{"compound": "amorphous Al₀.₆₂Hf₀.₃₈O₁.₂₅N₀.₂₉₃", "method": "DFT-r2SCAN", "remark": "a learned potential made the glass", "static dielectric constant": 13.2}
{"compound": "amorphous (Ta₂O₅)₀.₅₅₇(TiO₂)₀.₃₆₁(Sc₂O₃)₀.₀₈₂", "method": "DFT-r2SCAN", "remark": "a learned potential made the glass", "static dielectric constant": 19.8}
{"compound": "amorphous In₁₉Ge₁₀Te₆₅S₆", "method": "DFT-r2SCAN", "remark": "a learned potential made the glass", "static dielectric constant": 26.7}
{"compound": "amorphous (SnO₂)₀.₆₀₂(HfO₂)₀.₂₆₁(In₂O₃)₀.₀₉₇(Ga₂O₃)₀.₀₄", "method": "DFT-r2SCAN", "remark": "a learned potential made the glass", "static dielectric constant": 15.7}
{"compound": "amorphous Hf73Al27 oxide", "method": "DFT-r2SCAN", "remark": "a learned potential made the glass", "static dielectric constant": 16.0}
{"compound": "amorphous Ta68Zr15Ba9Si8 oxide", "method": "DFT-r2SCAN", "remark": "a learned potential made the glass", "static dielectric constant": 17.4}
{"compound": "amorphous (Al₂O₃)₀.₃₉₉(SiO₂)₀.₅₀₃(MgO)₀.₀₉₈", "method": "DFT-r2SCAN", "remark": "a learned potential made the glass", "static dielectric constant": 6.72}
{"compound": "amorphous Si₀.₄Y₀.₃₂Al₀.₂₈O₁.₃₈₉N₀.₂₀₈", "method": "DFT-r2SCAN", "remark": "a learned potential made the glass", "static dielectric constant": 10.6}